Computed values

crystal & symmetry & case & functional & surface energy [J/m2] \\
\hline
rhombohedral ordered In$_{0.5}$Ga$_{0.5}$N & No. 166 & (010) surface plane, 9.5 Å thin film & DFT (PBE) & 1.1 \\